DFT results

Calculations on the reaction [C2H3O2]* + Zr(NMe2)4 → NMe2* + [C2H3O2]Zr(NMe2)3 (Zr(NMe2)4 = tetrakis(dimethylamido)zirconium) at a full inhibitor layer of acetic acid (bound by AcOH + OH* → C2H3O2* + H2O; 3.4 per nm²), less one molecule per cell, on amorphous SiO2 with 4.1 OH per nm² (1.45 nm² cell, gas at 10 Pa) with transition-state theory on HSE06-D3(BJ)//r²SCAN+rVV10 (remark: not checked against measurements; an unconfirmed saddle; one patch of a glass that a learned potential made; the slab has a lower form; with estimated vibrations) yield a base-10 logarithm of the per-site net rate in s⁻¹ at 150 °C, assuming no competing reactions of -0.1, a base-10 logarithm of the per-site net rate in s⁻¹ at 250 °C, assuming no competing reactions of -1.1 and a base-10 logarithm of the per-site net rate in s⁻¹ at 350 °C, assuming no competing reactions of -1.7.